| crystal | theory | shortest N-Pt distance (adsorbate N, surface Pt) [Å] | intramolecular N–N bond length of the adsorbed species [Å] |
|---|---|---|---|
| Pt(111) with adsorbed N<sub>2</sub> | rev-vdW-DF2 | 1.96 | 1.11 |